First-principles data

## indium aluminum nitride In₂Al₅N₄ in P3m1, trigonal
r2SCAN results
formation energy per atom: -1.05 eV per atom